Y$_2$NiCoO$_6$ (P2$_1$/c), evaluated at temperature T = 600 K by r2SCAN+U => lattice thermal conductivity within one 100 nm grain (a) 3.0 W/(m K), lattice thermal conductivity within one 100 nm grain (b) 3.0 W/(m K), lattice thermal conductivity within one 100 nm grain (c) 3.3 W/(m K)
Dy$_2$O$_2$S (dysprosium oxysulfide) (P-3m1), evaluated at temperature T = 600 K by r2SCAN => lattice thermal conductivity within one 100 nm grain (a) 5.9 W/(m K), lattice thermal conductivity within one 100 nm grain (b) 5.9 W/(m K), lattice thermal conductivity within one 100 nm grain (c) 3.1 W/(m K)
Nd3Si2O8Cl (C2/c), at 300 K by r2SCAN => lattice thermal conductivity within one 100 nm grain (a) 1.3 W/(m K), lattice thermal conductivity within one 100 nm grain (b) 1.4 W/(m K), lattice thermal conductivity within one 100 nm grain (c) 1.7 W/(m K)
MgCdSe2 (I-42d), at 300 K by r2SCAN+rVV10 => lattice thermal conductivity within one 100 nm grain (a) 2.6 W/(m K), lattice thermal conductivity within one 100 nm grain (b) 2.6 W/(m K), lattice thermal conductivity within one 100 nm grain (c) 2.5 W/(m K)
Mn$_2$GaCr$_3$S$_8$ (R-3m), evaluated at temperature T = 600 K by r2SCAN => lattice thermal conductivity within one 100 nm grain (a) 3.2 W/(m K), lattice thermal conductivity within one 100 nm grain (b) 3.2 W/(m K), lattice thermal conductivity within one 100 nm grain (c) 3.0 W/(m K)
Fe3(BO3)F3 (P63/m), at 300 K by r2SCAN+U => lattice thermal conductivity within one 100 nm grain (a) 2.5 W/(m K), lattice thermal conductivity within one 100 nm grain (b) 2.5 W/(m K), lattice thermal conductivity within one 100 nm grain (c) 5.4 W/(m K)
BaLa$_2$PtO$_5$ (P4/mbm), evaluated at temperature T = 300 K by r2SCAN => lattice thermal conductivity within one 100 nm grain (a) 2.1 W/(m K), lattice thermal conductivity within one 100 nm grain (b) 2.1 W/(m K), lattice thermal conductivity within one 100 nm grain (c) 2.3 W/(m K)
Sr2Cu(BO3)2 (C2/m), at 300 K by r2SCAN => lattice thermal conductivity within one 100 nm grain (a) 1.5 W/(m K), lattice thermal conductivity within one 100 nm grain (b) 4.2 W/(m K), lattice thermal conductivity within one 100 nm grain (c) 2.7 W/(m K)
Rb$_2$Nb$_3$Cl$_9$ (C2/m), evaluated at temperature T = 300 K by r2SCAN+rVV10 => lattice thermal conductivity within one 100 nm grain (a) 0.49 W/(m K), lattice thermal conductivity within one 100 nm grain (b) 0.28 W/(m K), lattice thermal conductivity within one 100 nm grain (c) 0.40 W/(m K)
Sr$_5$SnTe$_6$ (C2/m), evaluated at temperature T = 300 K by r2SCAN+rVV10 => lattice thermal conductivity within one 100 nm grain (a) 2.5 W/(m K), lattice thermal conductivity within one 100 nm grain (b) 2.2 W/(m K), lattice thermal conductivity within one 100 nm grain (c) 2.5 W/(m K)
LaAgO$_2$ (P6$_3$/mmc), evaluated at temperature T = 300 K by r2SCAN => lattice thermal conductivity within one 100 nm grain (a) 5.2 W/(m K), lattice thermal conductivity within one 100 nm grain (b) 5.2 W/(m K), lattice thermal conductivity within one 100 nm grain (c) 7.4 W/(m K)
Sr2Ca(BO3)2 (C2/m), at 300 K by r2SCAN => lattice thermal conductivity within one 100 nm grain (a) 2.9 W/(m K), lattice thermal conductivity within one 100 nm grain (b) 2.1 W/(m K), lattice thermal conductivity within one 100 nm grain (c) 2.2 W/(m K)
YMnGaO$_5$ (Pbam), evaluated at temperature T = 600 K by r2SCAN+U => lattice thermal conductivity within one 100 nm grain (a) 3.0 W/(m K), lattice thermal conductivity within one 100 nm grain (b) 4.1 W/(m K), lattice thermal conductivity within one 100 nm grain (c) 5.2 W/(m K)
MnGaAlO$_4$ (Cmcm), evaluated at temperature T = 300 K by r2SCAN+U => lattice thermal conductivity within one 100 nm grain (a) 7.1 W/(m K), lattice thermal conductivity within one 100 nm grain (b) 6.0 W/(m K), lattice thermal conductivity within one 100 nm grain (c) 14 W/(m K)
marcasite-type iron diselenide (Pnnm), evaluated at temperature T = 300 K by r2SCAN => lattice thermal conductivity within one 100 nm grain (a) 18 W/(m K), lattice thermal conductivity within one 100 nm grain (b) 16 W/(m K), lattice thermal conductivity within one 100 nm grain (c) 18 W/(m K)
MgCoO2 (P21/m), at 600 K by r2SCAN+U => lattice thermal conductivity within one 100 nm grain (a) 4.5 W/(m K), lattice thermal conductivity within one 100 nm grain (b) 6.2 W/(m K), lattice thermal conductivity within one 100 nm grain (c) 5.0 W/(m K)
ordered Ba$_{0.5}$Sr$_{0.5}$Te (P4/mmm), evaluated at temperature T = 300 K by r2SCAN+rVV10 => lattice thermal conductivity within one 100 nm grain (a) 4.6 W/(m K), lattice thermal conductivity within one 100 nm grain (b) 4.6 W/(m K), lattice thermal conductivity within one 100 nm grain (c) 4.0 W/(m K)
Ba$_2$Mg$_3$H$_{10}$ (C2/m), evaluated at temperature T = 300 K by r2SCAN => lattice thermal conductivity within one 100 nm grain (a) 2.4 W/(m K), lattice thermal conductivity within one 100 nm grain (b) 3.8 W/(m K), lattice thermal conductivity within one 100 nm grain (c) 1.9 W/(m K)
La$_2$WN$_4$ (Fddd), evaluated at temperature T = 300 K by r2SCAN => lattice thermal conductivity within one 100 nm grain (a) 3.7 W/(m K), lattice thermal conductivity within one 100 nm grain (b) 4.0 W/(m K), lattice thermal conductivity within one 100 nm grain (c) 3.9 W/(m K)
CrTeSe$_4$ (P2/m), evaluated at temperature T = 600 K by r2SCAN+rVV10 (remark: metallic, and in good metals electrons carry most of the heat; the lattice part leaves out scattering by electrons, so may be too high) => lattice thermal conductivity within one 100 nm grain (a) 0.50 W/(m K), lattice thermal conductivity within one 100 nm grain (b) 4.8 W/(m K), lattice thermal conductivity within one 100 nm grain (c) 3.5 W/(m K)
CoPdF$_6$ (R-3), evaluated at temperature T = 300 K by r2SCAN+U => lattice thermal conductivity within one 100 nm grain (a) 6.5 W/(m K), lattice thermal conductivity within one 100 nm grain (b) 6.5 W/(m K), lattice thermal conductivity within one 100 nm grain (c) 9.2 W/(m K)
BaSrMgSi$_2$O$_7$ (P2$_1$), evaluated at temperature T = 300 K by r2SCAN => lattice thermal conductivity within one 100 nm grain (a) 1.4 W/(m K), lattice thermal conductivity within one 100 nm grain (b) 2.2 W/(m K), lattice thermal conductivity within one 100 nm grain (c) 2.2 W/(m K)
EuZrS3 (Pnma), at 600 K by r2SCAN => lattice thermal conductivity within one 100 nm grain (a) 1.1 W/(m K), lattice thermal conductivity within one 100 nm grain (b) 0.99 W/(m K), lattice thermal conductivity within one 100 nm grain (c) 0.92 W/(m K)
LiSiBO$_4$ (I-4), evaluated at temperature T = 600 K by r2SCAN => lattice thermal conductivity within one 100 nm grain (a) 9.4 W/(m K), lattice thermal conductivity within one 100 nm grain (b) 9.4 W/(m K), lattice thermal conductivity within one 100 nm grain (c) 8.7 W/(m K)